formula	space group	system	functional	remark	result
Y8ON3	C222	-	optPBE-vdW	-	calculated band gap 0.00 eV
Mn2GaLiO6	R3	N on the O site (N_O) (site 1 of 2), 16.7% N substitution	LAK	doubtful	net magnetic moment of the simulation cell (spin only) 5 Bohr magnetons; largest local spin magnetic moment μ_spin 2.897 Bohr magnetons
(110)-oriented Au3TiMg2 surface	P4/mmm	8.9 Å thick film	DFT (PBEsol)	doubtful	degree of spin polarisation around EF 2.06 %
GaZn2CuSr	Imm2	-	HSE06 hybrid DFT	doubtful: it includes the strain energy of another functional's geometry	formation enthalpy -0.22 eV per atom